Computed values

formula; symmetry; system; method; remark; result
S on O's site near the interface of amorphous HfO2 on monolayer MoS2; -; 5.5 Å into the amorphous HfO2 from interface 2, at a site bonded to 3 Hf; HSE06+D3(BJ); one site in one model; "net spin moment, q = +3 1 μB; S–O bond length, the shortest bond of the S atom, in charge state +3 1.601 Å; intrinsic atomic orbital charge, S atom, q = +3 0.55 e; maximum Hirshfeld spin moment on a single atom (S), charge state +3 0.59 μB"
niobium diboride; P6/mmm; neutral Vac_B center, removed B referred to the pure element; r²SCAN; "not checked against measurements; the real crystal is probably full of vacancies, unlike this ideal one"; energy of formation 0.2 eV